## the reaction CH3CH(CH3)NC(CH3)NC(CH3)CH3* → CH3CH(CH3)NC(CH3)NC(CH2)CH3* + H* on Cu(111)
RPBE//rev-vdW-DF2 results
remark: not checked against measurements
reaction energy with each species adsorbed separately: -0.10 eV

## amorphous Al2O3 surface with an OH density of 7.2 nm⁻², reaction [CH3O3S]* + MoCl5 → Cl* + [CH3O3S]MoCl4 at a full inhibitor layer of methanesulfonic acid (bound by MeSO3H + OH* → CH3SO3* + H2O; 3.6 per nm²), 1.11 nm² cell
rev-vdW-DF2//r²SCAN+rVV10 results
remark: not checked against measurements; in the adsorbed product the ligand only bridges to the surface; one patch of a glass that a learned potential made; the slab has a lower form
reaction energy before product desorption, relative to the separated reactants: -0.48 eV